formula, space group, case, method, remark, result
TiNbMo3, R3m, -, MACE-MPA-0 (machine-learned potential), -, polycrystalline shear modulus in the Voigt-Reuss-Hill approximation 81.02 GPa; polycrystalline Young's modulus (Hill) 217.9 GPa; elastic stiffness constant C11 333.9 GPa; elastic stiffness constant C12 168.2 GPa; elastic stiffness constant C13 192.5 GPa; elastic stiffness constant C33 331.4 GPa
ordered Hg0.5Cd0.5S0.5Se0.5, P63mc, -, Stillinger-Weber (force field), -, polycrystalline shear modulus in the Voigt-Reuss-Hill approximation 27.86 GPa; polycrystalline Young's modulus (Hill) 72.26 GPa; elastic stiffness constant C11 99.71 GPa; elastic stiffness constant C12 42.77 GPa; elastic stiffness constant C13 37.00 GPa; elastic stiffness constant C33 101.2 GPa
NbWMo2Si8, P4/mmm, -, PET-OMat-S (machine-learned potential), -, polycrystalline shear modulus in the Voigt-Reuss-Hill approximation 149.9 GPa; polycrystalline Young's modulus (Hill) 358.1 GPa; elastic stiffness constant C11 335.1 GPa; elastic stiffness constant C12 134.0 GPa; elastic stiffness constant C13 97.38 GPa; elastic stiffness constant C33 430.6 GPa
aluminum arsenate, Cmmm, -, SevenNet-0 (machine-learned potential), -, "polycrystalline shear modulus in the Voigt-Reuss-Hill approximation 132.7 GPa; polycrystalline Young's modulus (Hill) 325.7 GPa; Poisson's ratio (Voigt–Reuss–Hill average) 0.227; speed of sound (longitudinal, polycrystalline) 8.718 km s⁻¹; polycrystalline transverse sound velocity 5.180 km s⁻¹; Debye temperature derived from elastic moduli 812.5 K"
MgGeP2O8, C2/m, -, SevenNet-0+D3(BJ) (machine-learned potential), -, "polycrystalline shear modulus in the Voigt-Reuss-Hill approximation 69.84 GPa; polycrystalline Young's modulus (Hill) 168.4 GPa; Poisson's ratio (Voigt–Reuss–Hill average) 0.206; speed of sound (longitudinal, polycrystalline) 7.078 km s⁻¹; polycrystalline transverse sound velocity 4.308 km s⁻¹; Debye temperature derived from elastic moduli 646.0 K"
Cs2TeN2, R-3m, -, MACE-MPA-0 (machine-learned potential), -, polycrystalline shear modulus in the Voigt-Reuss-Hill approximation 4.96 GPa; polycrystalline Young's modulus (Hill) 13.63 GPa; elastic stiffness constant C11 27.83 GPa; elastic stiffness constant C12 16.77 GPa; elastic stiffness constant C13 12.42 GPa; elastic stiffness constant C33 23.74 GPa
ZrSn2O6, P-31m, -, vdW-DF3-opt1, -, polycrystalline shear modulus in the Voigt-Reuss-Hill approximation 94.55 GPa; polycrystalline Young's modulus (Hill) 243.5 GPa; elastic stiffness constant C11 334.9 GPa; elastic stiffness constant C12 154.1 GPa; elastic stiffness constant C13 141.4 GPa
Zr2CuAs4, P-4m2, -, MACE-MPA-0 (machine-learned potential), -, polycrystalline shear modulus in the Voigt-Reuss-Hill approximation 58.64 GPa; polycrystalline Young's modulus (Hill) 151.2 GPa; elastic stiffness constant C11 214.3 GPa; elastic stiffness constant C12 85.90 GPa; elastic stiffness constant C13 91.28 GPa; elastic stiffness constant C33 135.9 GPa
ordered Mg0.5Zn0.5La2, P4/mmm, -, PET-MAD-S 1.6 (machine-learned potential), -, polycrystalline shear modulus in the Voigt-Reuss-Hill approximation 15.56 GPa; polycrystalline Young's modulus (Hill) 39.70 GPa; elastic stiffness constant C11 50.99 GPa; elastic stiffness constant C12 29.49 GPa; elastic stiffness constant C13 22.42 GPa; elastic stiffness constant C33 30.16 GPa
ScCoNi2B2, Cccm, -, MACE-MPA-0 (machine-learned potential), -, "polycrystalline shear modulus in the Voigt-Reuss-Hill approximation 122.1 GPa; polycrystalline Young's modulus (Hill) 305.9 GPa; highest Gamma-point phonon wavenumber of the calculated cell 701.0 1/cm; Poisson's ratio (Voigt–Reuss–Hill average) 0.252; speed of sound (longitudinal, polycrystalline) 7.531 km s⁻¹; polycrystalline transverse sound velocity 4.335 km s⁻¹"
ordered Mg0.25Cd0.25Zn0.5O, I-42m, -, PET-MAD-S 1.6+D3(BJ) (machine-learned potential), -, polycrystalline shear modulus in the Voigt-Reuss-Hill approximation 32.90 GPa; polycrystalline Young's modulus (Hill) 91.10 GPa; elastic stiffness constant C11 158.7 GPa; elastic stiffness constant C12 123.6 GPa; elastic stiffness constant C13 121.6 GPa; elastic stiffness constant C33 139.3 GPa
BeZnI3Br, P1, -, SevenNet-l3i5+D3(BJ) (machine-learned potential), -, "polycrystalline shear modulus in the Voigt-Reuss-Hill approximation 4.86 GPa; polycrystalline Young's modulus (Hill) 12.60 GPa; highest Gamma-point phonon wavenumber of the calculated cell 461.0 1/cm; energy of mixing ΔE_mix (reference states: BeZnI4 and BeZnBr4, both in space group I222) 3.513 meV/atom; Poisson's ratio (Voigt–Reuss–Hill average) 0.296"
BaCd2PtSi, I4mm, -, PET-OMAD-S (machine-learned potential), -, polycrystalline shear modulus in the Voigt-Reuss-Hill approximation 24.21 GPa; polycrystalline Young's modulus (Hill) 64.74 GPa; elastic stiffness constant C11 99.33 GPa; elastic stiffness constant C12 31.02 GPa; elastic stiffness constant C13 60.87 GPa; elastic stiffness constant C33 104.7 GPa
α-silver aluminate, -, -, PET-OMAD-S (machine-learned potential), -, polycrystalline shear modulus in the Voigt-Reuss-Hill approximation 63.18 GPa; polycrystalline Young's modulus (Hill) 168.1 GPa; highest Gamma-point phonon wavenumber of the calculated cell 683.2 1/cm; Poisson's ratio (Voigt–Reuss–Hill average) 0.330
Ag3Co, I4/mmm, -, PET-OMat-S (machine-learned potential), not the ground state, polycrystalline shear modulus in the Voigt-Reuss-Hill approximation 26.01 GPa; polycrystalline Young's modulus (Hill) 71.55 GPa; elastic stiffness constant C11 115.0 GPa; elastic stiffness constant C12 85.46 GPa; elastic stiffness constant C13 86.75 GPa; elastic stiffness constant C33 113.5 GPa
FeAs2, Pnnm, at 4 GPa, DFT-PBEsol, -, "polycrystalline shear modulus in the Voigt-Reuss-Hill approximation 130.2 GPa; polycrystalline Young's modulus (Hill) 314.1 GPa; Poisson's ratio (Voigt–Reuss–Hill average) 0.206; speed of sound (longitudinal, polycrystalline) 6.662 km s⁻¹; polycrystalline transverse sound velocity 4.052 km s⁻¹"
Zr2RuRh, Fm-3m, -, PET-OMAD-S (machine-learned potential), -, polycrystalline shear modulus in the Voigt-Reuss-Hill approximation 45.36 GPa; polycrystalline Young's modulus (Hill) 125.3 GPa; elastic stiffness constant C11 223.1 GPa; elastic stiffness constant C12 151.4 GPa; elastic stiffness constant C44 53.10 GPa; Poisson's ratio (Voigt–Reuss–Hill average) 0.381
K2TlInCl8, I-4, -, DFT-PBEsol, -, "polycrystalline shear modulus in the Voigt-Reuss-Hill approximation 5.22 GPa; polycrystalline Young's modulus (Hill) 13.77 GPa; highest Gamma-point phonon wavenumber of the calculated cell 308.6 1/cm; energy of mixing ΔE_mix (reference states: KTlCl4 and KInCl4, both in space group I41/a) 0.230 meV/atom; Poisson's ratio (Voigt–Reuss–Hill average) 0.319; speed of sound (longitudinal, polycrystalline) 2.498 km s⁻¹"
AgCuHgSnTe4, I-4, -, DFT (LDA), -, polycrystalline shear modulus in the Voigt-Reuss-Hill approximation 17.40 GPa; polycrystalline Young's modulus (Hill) 46.96 GPa; elastic stiffness constant C11 66.69 GPa; elastic stiffness constant C12 44.81 GPa; elastic stiffness constant C13 44.84 GPa; elastic stiffness constant C33 64.72 GPa
Ba2N2Cl, C2/c, -, PET-OMAD-S (machine-learned potential), -, "polycrystalline shear modulus in the Voigt-Reuss-Hill approximation 20.15 GPa; polycrystalline Young's modulus (Hill) 51.47 GPa; highest Gamma-point phonon wavenumber of the calculated cell 1309 1/cm; Poisson's ratio (Voigt–Reuss–Hill average) 0.277; speed of sound (longitudinal, polycrystalline) 3.643 km s⁻¹; polycrystalline transverse sound velocity 2.022 km s⁻¹"
La2NbAsO8, I-4m2, -, MACE-MPA-0+D3(BJ) (machine-learned potential), -, "polycrystalline shear modulus in the Voigt-Reuss-Hill approximation 33.98 GPa; polycrystalline Young's modulus (Hill) 92.91 GPa; highest Gamma-point phonon wavenumber of the calculated cell 865.1 1/cm; energy of mixing ΔE_mix (reference states: LaNbO4 and LaAsO4, both in space group I41/amd) 1.483 meV/atom; Poisson's ratio (Voigt–Reuss–Hill average) 0.367; speed of sound (longitudinal, polycrystalline) 5.696 km s⁻¹"
ordered CaSe0.5Te0.5, P-6m2, -, DFT-PBEsol, -, polycrystalline shear modulus in the Voigt-Reuss-Hill approximation 8.53 GPa; polycrystalline Young's modulus (Hill) 23.65 GPa; Poisson's ratio (Voigt–Reuss–Hill average) 0.386
ordered Ga0.8Al0.2As0.2Sb0.8, R3m, -, SevenNet-0 (machine-learned potential), -, polycrystalline shear modulus in the Voigt-Reuss-Hill approximation 17.72 GPa; polycrystalline Young's modulus (Hill) 46.94 GPa; elastic stiffness constant C11 69.67 GPa; elastic stiffness constant C12 32.83 GPa; elastic stiffness constant C13 30.61 GPa; elastic stiffness constant C33 73.59 GPa
Cd2Pt3Si, R-3m, -, SevenNet-0 (machine-learned potential), -, polycrystalline shear modulus in the Voigt-Reuss-Hill approximation 21.18 GPa; polycrystalline Young's modulus (Hill) 60.79 GPa; elastic stiffness constant C11 201.7 GPa; elastic stiffness constant C12 140.8 GPa; elastic stiffness constant C13 120.7 GPa; elastic stiffness constant C33 232.6 GPa